DFT results

r²SCAN run on Li2PbBr4 in C2/m finished: avg. 1NN shell distance (Br site) = 2.556 Å
HSE06+D3 run on C3BrN in P2_1/m finished: avg. 1NN shell distance (Br site) = 1.764 Å
PBEsol run on Hg2InAlBr4 in Cm finished: avg. 1NN shell distance (Br site) = 2.317 Å
r²SCAN run on FrCs2I3Br6 in C2/m finished: avg. 1NN shell distance (Br site) = 2.718 Å